Calculated properties

At the rev-vdW-DF2 level, Al(CH3CH(CH2)CH3)2(Me-amd) adsorbed on Al-terminated RuAl(100) (Me-amd: N,N'-dimethylacetamidinate) shows a d_min(Al–Ru), adsorbate Al to surface Ru of 2.62 Å, a minimum Al-Al bond length between adsorbate and surface of 2.64 Å, a d_min(C–Al), adsorbate C to surface Al of 2.46 Å, a d_min(N–Al), adsorbate N to surface Al of 2.00 Å, a longest Al-C bond length in the adsorbate of 2.12 Å and a maximum C-C bond length within the adsorbate of 1.55 Å.